Computed values

[DFT (PBEsol)] Co1 Si1 Ta1 (space group #216): formation energy = -0.69 eV per atom
[DFT-LDA] F6 Na2 Te1 (space group #162), P-31m atomic arrangement with 33% mixed pairs: formation energy = -2.25 eV per atom
[PET-OMat-S (machine-learned potential)] Al2 B1 Ga1 N4 (space group #10): formation energy = -0.37 eV per atom
[r2SCAN meta-GGA] As2 Ba1 Cu2 (space group #129): formation energy = -0.61 eV per atom
[revTPSS] Sn1 Zr2 (space group #140) (remark: doubtful: it includes the strain energy of another functional's geometry): formation energy = -0.56 eV per atom
[RPA@r²SCAN] Al3 Ti2 W1 (space group #38): formation energy = -0.22 eV per atom
[LAK] ZrCu2Pb (space group P63/mmc): formation energy = 0.02 eV per atom
[WC] Co4 Ta1 Ti5 (space group #123) (remark: doubtful: it includes the strain energy of another functional's geometry): formation energy = -0.33 eV per atom